DFT results

RPBE predicts that interstitial N at the coincidence interface of B20 CoSi(001) with Ti-terminated TiN(111) (one solute atom per 1.15 nm², matched at 6:15 surface cells, rotated by 0°, TiN strained by 1.5% and -2.4%) (remark: not checked against measurements; an idealized interface, with no sites tried inside the TiN; the interface was relaxed in a higher electronic state) has a segregation energy at the most stable site, relative to an interstitial site in bulk CoSi (negative = favourable) of -3.43 eV.
RPBE predicts that interstitial H at the coincidence interface of B20 CoSi(001) with bcc Ta(110) (one solute atom per 1.15 nm², matched at 6:15 surface cells, rotated by 1°, Ta strained by 2.7% and -3.2%) (remark: not checked against measurements; an idealized interface, with no sites tried inside the Ta; the interface was relaxed in a higher electronic state) has a segregation energy at the most stable site, relative to an interstitial site in bulk CoSi (negative = favourable) of -1.23 eV.
r2SCAN gives interstitial C at the coincidence interface of B20 CoSi(001) with Ru(0001) (one solute atom per 0.96 nm², with Ru strained 2.5% and -1.4% to fit a 5:15 surface-cell match at 11.6° rotation) (remark: not checked against measurements; an idealized interface, with no sites tried inside the Ru; the host has moments that may be an artifact; the interface was relaxed in a higher electronic state) a segregation energy at the most stable site, relative to an interstitial site in bulk CoSi (negative = favourable) of -3.33 eV.
RPBE predicts that interstitial N at the coincidence interface of B20 CoSi(001) with Ta-terminated WC-type TaN(0001) (one solute atom per 1.54 nm², matched at 8:21 surface cells, rotated by 0°, TaN strained by -0.5% and -1.5%) (remark: not checked against measurements; an idealized interface, with no sites tried inside the TaN; the interface was relaxed in a higher electronic state) has a segregation energy at the most stable site, relative to an interstitial site in bulk CoSi (negative = favourable) of -3.59 eV.
r2SCAN gives interstitial N at the coincidence interface of B20 CoSi(001) with Ti(0001) (one solute atom per 1.15 nm², matched at 6:15 surface cells, rotated by 0°, Ti strained by 3.4% and -0.5%) (remark: not checked against measurements; an idealized interface, with no sites tried inside the Ti; the partner has distorted; the host has moments that may be an artifact; the interface was relaxed in a higher electronic state) a segregation energy at the most stable site, relative to an interstitial site in bulk CoSi (negative = favourable) of -5.69 eV.
r2SCAN predicts that interstitial F at the coincidence interface of B20 CoSi(001) with O-terminated α-quartz SiO2(0001) (1 solute per 1.54 nm², 8:7 surface unit cell match, twist angle 0°, SiO2 strain 2.9% and 1.8%) (remark: not checked against measurements; an idealized interface, with no sites tried inside the SiO2; the partner has distorted; may not be fully relaxed; the host has moments that may be an artifact; the interface was relaxed in a higher electronic state) has a segregation energy at the most stable site, relative to an interstitial site in bulk CoSi (negative = favourable) of -6.18 eV.